Calculations on interstitial Li in Al7BN8 (Cm) (an ordered alloy) with HSE06 hybrid DFT yield a distance from the Li atom to its nearest neighbour, N (charge +1) of 1.83 Å and a distance from the Li atom to its nearest neighbour, N (charge 0) of 1.81 Å.